| compound | case | functional | remark | distance from the attacked Ge to the leaving S [Å] | distance from the attacked Ge to the molecule's F [Å] | distance from the molecule's F to the transferred H [Å] | distance from the leaving S to the transferred H [Å] |
|---|---|---|---|---|---|---|---|
| a-GeS<sub>2</sub> | reaction Ge-S + HF → Ge-F + H-S of one molecule with one Ge-S bond, transition state for one 2.25 Å Ge–S bond chosen for a low TS energy, attacked Ge bonded to 4 S, leaving S bonded to 2 Ge with a bond angle of 104° | r2SCAN+rVV10 | a learned potential made the glass; other bonds change too; the highest of 2 saddles; a higher saddle may lie on the way | 3.21 | 3.46 | 0.95 | 3.43 |